First-principles data

| Crystal | System | Theory | Remark | Defect transition level (+1/-1) above EV of GaN [eV] |
|---|---|---|---|---|
| Ga substituting for Si near the SiO2/GaN interfaces on both polar faces | a-SiO2/GaN(000-1) N-face, interface 2, 1.3 Å into the a-SiO2, site bonded to 1 N and 3 O | TASK | one site in one model; involves a charge at which the stack's own anions bond to each other; the same calculation in HSE06 missed its lab check | 0.45 |